DFT results

| compound | system | theory | shortest Zn-Cu distance [Å] | Bader charge of the Zn solute [e] | expansion normal to the boundary, relative to the clean one [Å] |
|---|---|---|---|---|---|
| Zn at the Σ9 symmetric tilt GB in fcc Cu with boundary plane (221) and tilt axis [1-10] | occupying Cu lattice sites, 1.3 solutes per nm² | r²SCAN | 2.50 | 0.24 | 0.01 |